Relaxed structures from a DFT study of the reaction H2* → 2 H* on Mo(321) precovered with 9.0 CO per nm²

They can include metastable forms and reference structures, such as a clean host or a free molecule. Learned potentials proposed many of the starting structures, and made any amorphous part.

A slab (C10Mo66O10), relaxed in rev-vdW-DF2 with the first 30 atoms held:
86
Lattice="9.9571 0 0 -1.9914 11.1768 0 0 0 25" pbc="T T F"
Mo 0 0 6
Mo 7.966 1.863 6
Mo 5.974 3.726 6
Mo 3.983 5.588 6
Mo 1.991 7.451 6
Mo 0 9.314 6
Mo 2.987 0.532 6.841
Mo 0.996 2.395 6.841
Mo 8.961 4.258 6.841
Mo 6.97 6.121 6.841
Mo 4.978 7.983 6.841
Mo 2.987 9.846 6.841
Mo 5.974 1.065 7.683
Mo 3.983 2.927 7.683
Mo 1.991 4.79 7.683
Mo 0 6.653 7.683
Mo 7.966 8.516 7.683
Mo 5.974 10.379 7.683
Mo 8.961 1.597 8.525
Mo 6.97 3.46 8.525
Mo 4.978 5.322 8.525
Mo 2.987 7.185 8.525
Mo 0.996 9.048 8.525
Mo -0.996 10.911 8.525
Mo 3.983 0.266 9.366
Mo 1.991 2.129 9.366
Mo 0 3.992 9.366
Mo 7.966 5.854 9.366
Mo 5.974 7.717 9.366
Mo 3.983 9.58 9.366
Mo 6.973 0.791 10.182
Mo 4.995 2.651 10.206
Mo 3.001 4.502 10.198
Mo 0.984 6.383 10.201
Mo -0.992 8.257 10.176
Mo 6.955 10.107 10.16
Mo 8.017 3.175 11.048
Mo 4.024 6.908 11.018
Mo 0.008 10.631 11.019
Mo 0.029 1.336 11.054
Mo 6.038 5.056 11.075
Mo 2.025 8.77 11.088
Mo 1.04 3.719 11.926
Mo -0.931 5.589 11.918
Mo 7.022 7.464 11.878
Mo 4.985 9.29 11.894
Mo 2.989 11.148 11.91
Mo 2.988 1.829 11.957
Mo 7.995 0.434 12.688
Mo 5.996 2.302 12.693
Mo 4.087 4.223 12.663
Mo 2.102 6.036 12.718
Mo 0.05 7.967 12.694
Mo 7.975 9.83 12.681
Mo 6.975 4.761 13.544
Mo 0.989 1.03 13.605
Mo 2.917 8.466 13.563
Mo 8.961 2.883 13.662
Mo 5.035 6.616 13.699
Mo 0.972 10.385 13.686
Mo 5.667 9.043 14.339
Mo 2.068 3.585 14.398
Mo -0.138 5.647 14.442
C 1.28 7.334 14.38
Mo 7.913 7.444 14.434
C -0.862 9.433 14.419
Mo 3.871 10.998 14.441
Mo 4.028 1.9 14.473
C 5.571 3.56 14.489
C 3.383 5.541 14.469
C 7.731 1.318 14.551
C 8.713 3.909 15.327
C 1.763 10.977 15.347
C 0.898 1.946 15.367
C 6.096 6.594 15.399
O 5.106 3.273 15.635
O 2.965 5.055 15.573
O 0.931 7.009 15.58
O -1.208 8.947 15.577
O 7.227 1.047 15.655
C 4.509 9.122 16.01
O 4.451 0.456 16.172
O 8.891 4.582 16.317
O 1.21 2.587 16.35
O 6.842 6.659 16.364
O 3.957 9.041 17.034
